Computed values

Task: estimate the r2SCAN+rVV10 result for Sr3Al2As3P (C2).
Answer: heat of formation -1.2 eV atom⁻¹

Q: What does r2SCAN+rVV10 give for CoAlO₂(OH)₂ (Pmc2₁)?
A: The crystal density is 4.01 g/cc, the E_hull (compound itself excluded from the hull) is 22 meV/atom and the cohesive energy (E_coh) is 5.00 eV atom⁻¹.

Q: What does r2SCAN give for BaBeTiO₄ (P6₃)?
A: The crystal density is 4.24 g/cc, the E_hull (compound itself excluded from the hull) is 73 meV/atom and the cohesive energy (E_coh) is 6.32 eV atom⁻¹.

Task: estimate the r2SCAN result for Ca₂Fe₃As₄ (Ibam).
Answer: magnetization M 0.3 μ_B/atom

Q: What does r2SCAN give for SiPN₃ (Pna2₁)?
A: The bulk modulus K is 144 GPa.

Task: estimate the r2SCAN result for NaCuS (P6₃/mmc) (gap: HSE06, wavelength: 589, thickness: 500).
Answer: calculated Kane energy at the minimum direct band gap 2.95 eV

Task: estimate the r2SCAN+rVV10 result for In₂TiBr₆ (Fm3̄m).
Answer: heat of formation -1.1 eV atom⁻¹

Task: estimate the r2SCAN result for Li₃ScO₃ (Pm3̄m).
Answer: crystal density 2.61 g/cc, E_hull (compound itself excluded from the hull) 84 meV/atom and cohesive energy (E_coh) 5.09 eV atom⁻¹